Computed values

Formula & System & Method & Remark & Result \\
\hline
SiMe4 adsorbed on bare monoclinic HfO2(-111) & adsorbed without dissociation, 0.76/nm² & rev-vdW-DF2//r²SCAN+rVV10 & not checked against measurements & adsorption energy (negative if bound) -0.51 eV \\
aqueous speciation reaction [ReO$_2$F$_2$(OH)(H$_2$O)] + HF = [ReO$_2$F$_3$(H$_2$O)] + H$_2$O & - & LC-ωPBE-D3(BJ)/SMD//B3LYP-D4 with no outer waters & not checked against measurements, and ωB97M-V/SMD's mean absolute error on binding constants is 8.1 log units & log_10 K (25 °C) 1.0 \\
free-standing WSi$_2$N$_4$ monolayer with an O adatom & - & r²SCAN+rVV10 & an unsure charge correction; such values missed their lab check & (2-/-) level relative to the valence band maximum 1.44 eV; (2-/-) level's depth below the conduction band minimum 0.80 eV; Fermi-level position of the -1/-2 charge-state transition, with the vacuum level as zero -3.78 eV \\
fluorinated monoclinic ZrO$_2$($\bar{1}$11) surface (18.0 F/nm²) & surface Zr atom (bonded to 5 F and 3 O; 1.8 Å below the surface's top heavy atom; one of 3 alike) & PBEsol ΔSCF on r²SCAN+rVV10 geometries & its lab check passed, but had no case like this; the surface is metastable, as it has a lower form; less sure for a transition metal in a compound & ΔE$_B$(Zr 3d5/2) relative to the substrate line 0.85 eV \\